Computed values

With DFT (LDA), we obtain for the (100) surface plane of scandium nickel borocarbide (I4/mmm) (film thickness 10.0 Å) a mean density of states in a window of roughly ±0.2 eV centred on E_F of 0.530 states/eV per atom.

With DFT-r2SCAN, we obtain for a neutral vacancy on the Zn sublattice (VZn) (site 1 of 3) in ordered Cd0.25Zn0.75S0.75Te0.25 (Cm) (supercell of 32 atoms) an average outward displacement of the defect's nearest neighbors of 0.052 Å and a largest displacement of a host atom of 0.221 Å.

With DFT-r2SCAN, we obtain for Co2AlSi (cobalt aluminum silicide) (Fm-3m) a magnetization M of 0.31 Bohr magnetons per atom.

Calculations on a substitutional Ru impurity at the Co site (RuCo) (next to 4 B, 2 Co and 9 Ni) in FeCo4Ni3B4 (iron cobalt nickel boride) (Amm2) (substituted fraction x = 1/12) with DFT-HSE06 yield a mean density of states in a window of roughly ±0.4 eV centred on E_F of 0.253 states/eV per atom, a spin polarisation near the Fermi level of -24.55 %, a total magnetization of the cell of 28.55 Bohr magnetons and a largest on-site spin moment of 3.033 Bohr magnetons.

With TM, we obtain for the (001) surface of wolframite-type MgMoO4 (P2/c) (7.3 Å film) an ionisation energy of 7.19 eV.

With DFT-HSE06, we obtain for BaRuZnP (barium ruthenium zinc phosphide) (P4/nmm) (remark: doubtful: it includes the strain energy of another functional's geometry) a formation energy of -0.72 eV/atom.

Calculations on a substitutional Sb impurity at the Ge site (SbGe) (site 6 of 8) in ordered GeS0.375Se0.125Te0.5 (Cm) (12.5% Sb-doped) with DFT-HSE06 yield a theoretical E_gap (HOMO-LUMO) of 0.000 eV and a theoretical largest E_g near the Fermi energy of 0.238 eV.

With HSE06+D3(BJ), we obtain for an atomically thin sheet of ordered WSe1.5Te0.5 (P2/m) (1 ML) a theoretical band gap of 1.88 eV.

Calculations on SrLa4Se5 (I4/mmm) with vdW-DF3-opt1 yield a theoretical band gap of 0.00 eV.

Calculations on a substitutional Li impurity at the Pd site (LiPd) in Zr-Pd-Al compound Zr2PdAl3 (P6_3/mmc) (substituted fraction x = 1/6) with mBEEF yield a mean density of states in a window of roughly ±0.4 eV centred on E_F of 0.815 states/eV per atom.

Calculations on the (10-10) surface plane of tantalum hemicarbide (P-31m) (film thickness 17.1 Å) with DFT-HSE06 yield a mean density of states in a window of roughly ±0.2 eV centred on E_F of 0.358 states/eV per atom.

With SevenNet-0 (machine-learned potential), we obtain for PtNiSi2 (platinum nickel silicide) (P2_1/m) a K_0 of 166 GPa.